DFT results

Compound	Case	Functional	Remark	Work function shift ΔΦ on coating (vacuum-level step, excluding band bending) [eV]
unfunctionalized AlN(10-10)	ordered monolayer of the amine C18H39N (R-NH2 → RNH2*, R = octadecyl), coverage 4.32 molecules nm⁻², 2 per surface cell	r²SCAN+rVV10 on rev-vdW-DF2 geometries	this kind of calculation missed its lab check; such changes were mostly too negative; protons moved, so the layer isn't quite the equation's product	-0.43